formula  symmetry  case  theory  electronic density of states near the Fermi level (within about 0.2 eV) [states/eV per atom]
Ti4FeNi  Cmmm  (100) surface, 8.4 Å film  LDA  1.114